Calculated properties

[HLE16] Ca2SrHf2O7 (space group I4/mmm, no. 139): electron band mass = 0.63 mₑ
[r2SCAN meta-GGA] ZnGa2STe3 (space group P1, no. 1): electron band mass = 0.22 mₑ
[DFT (PBEsol)] Mg2Cd2Zn2Se5S (space group C2, no. 5): electron band mass = 0.12 mₑ
[DFT-LDA] Mg2GeSiN4 (space group I-4, no. 82): electron band mass = 0.56 mₑ
[DFT (PBEsol)] NaLi3Be2Te2S2 (space group Cm): electron band mass = 0.49 mₑ
[r2SCAN meta-GGA] Cu2Al2Te2SeS (space group P1, no. 1): electron band mass = 0.17 mₑ
[DFT (PBEsol)] Sr3CaO8 (space group P2, no. 3): electron band mass = 1.06 mₑ
[r2SCAN meta-GGA] B4N2PAs (space group Pmm2, no. 25) (remark: doubtful: the gap is so narrow that the bands may be inverted): electron band mass = 0.28 mₑ
[optPBE-vdW] ZnCdAl2As2O2 (space group P21, no. 4): electron band mass = 0.10 mₑ
[r2SCAN+D3(BJ)-ATM] Na2SrBr4 (space group C2/m, no. 12): electron band mass = 0.35 mₑ
[r2SCAN meta-GGA] KBTiO4 (space group I-4, no. 82) (remark: doubtful: two programs disagree under PBEsol): electron band mass = 4.21 mₑ
[rVV10] GeAs4STe6 (space group P-3m1, no. 164): electron band mass = 0.11 mₑ
[r2SCAN meta-GGA] SrCa2NAs (space group P4/mmm, no. 123): electron band mass = 0.20 mₑ
[DFT-LDA] Pb4ZnS5 (space group I4, no. 79) (remark: doubtful): electron band mass = 0.23 mₑ
[DFT (PBEsol)] SrMgTl2Cl6 (space group R-3, no. 148): electron band mass = 0.63 mₑ
[r2SCAN meta-GGA] InC3O6H3 (space group R3m): electron band mass = 0.61 mₑ
[BLYP] Mg3Ta2O8 (space group R-3m, no. 166): electron band mass = 0.47 mₑ
[DFT (PBEsol)] Cs2Se2O5 (space group P1, no. 1) (remark: doubtful): electron band mass = 5.09 mₑ
[PBEsol+D3(BJ)] BaO4Br2 (space group Ccce) (remark: doubtful: it relaxed to a cell whose proportions differ from the given one's by over 8%): electron band mass = 0.58 mₑ
[DFT (PBEsol)] Ti3Pt3Ge2Pb (space group I-4m2, no. 119) (remark: doubtful): electron band mass = 0.59 mₑ
[r2SCAN+D3(BJ)+SOC] K5CuSbAs (space group R3m, no. 160): electron band mass = 0.24 mₑ
[r2SCAN meta-GGA] Be3CdZn2S6 (space group P3m1, no. 156): electron band mass = 0.44 mₑ
[r2SCAN meta-GGA] Y2Sc3AgSe8 (space group R3m, no. 160): electron band mass = 0.62 mₑ
[DFT (PBEsol)] Rb2SnZn2Te4 (space group C2/m, no. 12) (remark: doubtful): electron band mass = 0.40 mₑ